Calculated properties

Q: What does DFT-r2SCAN give for the (001) surface plane of Rh2Ge (Pnma, orthorhombic)?
A: The surface energy is 1.95 J m-2.

Q: What does DFT-r2SCAN give for BaGa2GeS6 (BGGS) (P1, triclinic)?
A: The electronic part of the relative permittivity at the r²SCAN level is 5.29.

Q: What does DFT-r2SCAN give for LiCu5B12O24 (I-4, tetragonal) (remark: the magnetic order is undecided)?
A: The largest site-resolved magnetic moment is 0.67 μ_B, the spontaneous magnetization is 0.13 T, the magnitude of the spin polarisation P at the Fermi energy is 100 % and the ferromagnetic stabilization energy relative to the lowest competing magnetic order is 3 meV per magnetic atom.

Q: What does DFT-r2SCAN give for the (0001) surface of Hf5Sn3 (P63/mcm)?
A: The surface energy is 1.62 J m-2.

Task: estimate the DFT-r2SCAN result for the (10-14) surface plane of TaVC2 (R-3m, rhombohedral).
Answer: electron work function 3.91 eV

Q: What does DFT-r2SCAN give for a neutral magnesium vacancy in MgIrSb (F-43m, cubic)?
A: The vacancy-induced change in total magnetic moment is 0.00 μ_B.

Task: estimate the r2SCAN, against HSE06's band edges result for a magnesium interstitial in Ag2CdSiS4 (Pmn21, orthorhombic).
Answer: depth of the donor charge transition level from the CBM 0.44 eV and depth ΔE of the deepest defect level from the closer of Ec and Ev 0.47 eV

Q: What does DFT-r2SCAN give for the (201) surface plane of La5Al2 (C2/c, monoclinic)?
A: The surface energy is 0.88 J m-2.

Task: estimate the r2SCAN+rVV10 result for GeBr2F2 (C2/c).
Answer: volume 24.0 Å^3/atom

Task: estimate the the study of a defect (r2SCAN+rVV10, against HSE06's band edges) result for phosphorus incorporated on the sulfur sublattice in MoS2 (molybdenum disulphide) (P63/mmc, hexagonal).
Answer: defect formation energy (DFE) with EF at the center of the band gap, under defect-favoring growth conditions 0.65 eV

Q: What does DFT-r2SCAN give for the (221) surface plane of CoNi3Si8 (Pm-3m, cubic) (no spin)?
A: The surface energy is 1.49 J m-2.

Q: What does DFT-r2SCAN give for a silicon interstitial in Zr2Al4C5 (R-3m, rhombohedral) (remark: with the framework broken)?
A: The binding energy of an extra silicon atom to the host lattice is 0.37 eV.

Q: What does r2SCAN+D4 give for Ti3Te2 (I4/mmm, tetragonal)?
A: The volume is 22.3 Å^3/atom.

Task: estimate the DFT-r2SCAN result for PrPdSb (P63/mmc, hexagonal).
Answer: E_form -1.20 eV/atom

Task: estimate the DFT-r2SCAN result for LuAuO2 (R-3m, rhombohedral).
Answer: bulk modulus 134 GPa

Task: estimate the DFT-r2SCAN result for MgB12C2 (Pm, monoclinic).
Answer: crystallographic density Dx 2.48 g/cm3, energy relative to the most stable decomposition products 21 meV/atom and crystal binding energy relative to isolated atoms 6.25 eV/atom

Q: What does DFT-r2SCAN give for Sr3Ga3N5 (P-1, triclinic)?
A: The calculated energy band gap is 1.88 eV.

Q: What does DFT-r2SCAN give for the (001) surface plane of MgRhSi (Pnma, orthorhombic)?
A: The electron work function is 3.76 eV.

Task: estimate the DFT-r2SCAN result for HfTaN2 (Pbcm, orthorhombic).
Answer: volume 11.1 Å^3/atom

Task: estimate the r2SCAN+rVV10 result for the (332) surface plane of Hf4AlP (I422, tetragonal).
Answer: electron work function 4.17 eV

Task: estimate the DFT-r2SCAN result for TaIr2Zn (I4/mmm, tetragonal).
Answer: modulus of rigidity (G) 113 GPa and elastic modulus (E) 297 GPa

Q: What does an optimally tuned hybrid with spin-orbit coupling give for Ca3Ga2Ge4O14 (calcium gallogermanate) (C2, monoclinic)?
A: The calculated energy band gap is 6.17 eV.

Task: estimate the r2SCAN+rVV10 result for NaCl-type scandium phosphide.
Answer: crystallographic density Dx 3.38 g/cm3, energy relative to the most stable decomposition products -273 meV/atom, crystal binding energy relative to isolated atoms 5.59 eV/atom and density of states at the Fermi level 0.10 per eV per atom
As measured, it has a density of 3.28 g/cm³ (X-ray) and a cohesive energy of 1062 kJ/mol (heats of formation).

Task: estimate the DFT-HSE06 result for PrGaO3 (Pnma) (remark: 4f moments left out).
Answer: magnetic moment 0.00 μB/atom